1. BaSr2SnSe4 (space group #74): r2SCAN+rVV10 shifted to the HSE06 gap theoretical absorption onset relative to the band gap 0.07 eV, direct absorption onset at α = 10 μm⁻¹ 3.13 eV, direct optical absorption coefficient α at λ = 589 nm 0.00 per μm, η_max of an ideal 0.5 μm thick solar cell (direct transitions only) 11.6 %
2. HgRuCl6 (space group #12): r2SCAN+rVV10 shifted to the HSE06 gap theoretical absorption onset relative to the band gap 0.16 eV, direct absorption onset at α = 10 μm⁻¹ 2.75 eV, direct optical absorption coefficient α at λ = 589 nm 0.00 per μm, η_max of an ideal 0.5 μm thick solar cell (direct transitions only) 14.9 %
3. NbI5 (space group #2): r2SCAN shifted to the HSE06 gap + spin-orbit coupling theoretical absorption onset relative to the band gap 0.12 eV, direct absorption onset at α = 10 μm⁻¹ 1.39 eV, direct optical absorption coefficient α at λ = 589 nm 39 per μm, η_max of an ideal 0.5 μm thick solar cell (direct transitions only) 28.3 %
4. K4Pr3NpS8 (space group #166): r2SCAN+rVV10 shifted to the HSE06 gap (remark: 4f levels left out) theoretical absorption onset relative to the band gap 0.06 eV, direct absorption onset at α = 10 μm⁻¹ 3.12 eV, direct optical absorption coefficient α at λ = 589 nm 3.2 per μm, η_max of an ideal 0.5 μm thick solar cell (direct transitions only) 24.0 %
5. ordered ZrSe1.5S0.5 (space group #31): r2SCAN+rVV10 shifted to the HSE06 gap theoretical absorption onset relative to the band gap 0.64 eV, direct absorption onset at α = 10 μm⁻¹ 1.98 eV, direct optical absorption coefficient α at λ = 589 nm 14 per μm, η_max of an ideal 0.5 μm thick solar cell (direct transitions only) 19.8 %
6. TlCdPS4 (space group #11): r2SCAN+rVV10 shifted to the HSE06 gap theoretical absorption onset relative to the band gap 0.68 eV, direct absorption onset at α = 10 μm⁻¹ 3.36 eV, direct optical absorption coefficient α at λ = 589 nm 0.00 per μm, η_max of an ideal 0.5 μm thick solar cell (direct transitions only) 6.1 %
7. BaCu2GeS4 (space group I222): r2SCAN shifted to the HSE06 gap theoretical absorption onset relative to the band gap 0.96 eV, direct absorption onset at α = 10 μm⁻¹ 3.32 eV, direct optical absorption coefficient α at λ = 589 nm 0.47 per μm, η_max of an ideal 0.5 μm thick solar cell (direct transitions only) 13.2 %
8. Na2AuSb (space group #63): r2SCAN+rVV10 shifted to the HSE06 gap theoretical absorption onset relative to the band gap 0.36 eV, direct absorption onset at α = 10 μm⁻¹ 1.13 eV, direct optical absorption coefficient α at λ = 589 nm 34 per μm, η_max of an ideal 0.5 μm thick solar cell (direct transitions only) 18.2 %